DFT results

HSE06 gives LaHfSbO6 (space group P312) a net spin moment of 0.00 μ_B/atom.
HSE06 predicts that olivine-type AsCoLiO4 has a calculated minimum direct energy gap of 4.00 eV.